Computed values

[r2SCAN+U] O13V7 (P1): hole mass along an axis tilted 14° from [1−10] = 2.6 m_e, [110] hole mass = 4.6 m_e
[r2SCAN] Bi4O11V2 (P1): mh* (11° from b) = 3.1 m_e, effective mass of holes at 14° to the bc-plane normal = 5.4 m_e, valence-band hole effective mass at an angle of 5° to the reciprocal axis c* = 34 m_e
[r2SCAN+rVV10] Br2K5O4Sb (Amm2): hole mass parallel to the c-axis = 2.7 m_e, hole effective mass along the b axis = 3.8 m_e
[r2SCAN+rVV10] CdCl6Cs2Pd (I4/mmm): effective hole mass parallel to the ab plane = 1.8 m_e, hole mass parallel to the c-axis = 0.85 m_e